Calculated properties

DFT (PBEsol) run on La2CuPS5 in Ima2 finished: lowest optical phonon at the zone centre (negative if imaginary) = 20.14 cm⁻¹, mean electronic relative permittivity = 10.78, long-wavelength refractive index (mean over directions) = 3.283
DFT (PBEsol) run on LuTaN2 in P6_3/mmc finished: lowest optical phonon at the zone centre (negative if imaginary) = 87.42 cm⁻¹
DFT (PBEsol) run on LaAgMo2O8 in I-4, under biaxial strain of +3% in the (001) plane finished: lowest optical phonon at the zone centre (negative if imaginary) = 60.85 cm⁻¹, mean electronic relative permittivity = 4.901, long-wavelength refractive index (mean over directions) = 2.214, birefringence (extraordinary less ordinary index) = -0.029
PET-OMat-S (machine-learned potential) run on W3Mo3Pt2 in P-4m2 finished: lowest optical phonon at the zone centre (negative if imaginary) = 94.27 cm⁻¹